First-principles data

Compound; Space group; Case; Method; Distance from the Cr atom to its nearest neighbour, O (charge +5) [Å]; Distance from the Cr atom to its nearest neighbour, O (charge +4) [Å]; Distance from the Cr atom to its nearest neighbour, O (charge +3) [Å]; Distance from the Cr atom to its nearest neighbour, O (charge +2) [Å]; Distance from the Cr atom to its nearest neighbour, O (charge -1) [Å]; Distance from the Cr atom to its nearest neighbour, O (charge -2) [Å]
HfZrO4; P21; interstitial Cr (Cr_i), ordered alloy; r2SCAN; 1.71; 1.83; 1.89; 1.93; 1.96; 2.00